{"compound": "Y2WRu5B2", "space_group": "P4/mbm", "method": "DFT (r2SCAN)", "ρ × λ (worst axis) [×10⁻¹⁶ Ω m²]": 23.8}